First-principles data

| crystal | symmetry | case | functional | electron binding energy with the Fermi level taken as zero [eV] |
|---|---|---|---|---|
| Y$_{3}$WB$_{7}$ (yttrium tungsten boride) | #63 | Y 3d5/2 | HSE06 | 153.85 |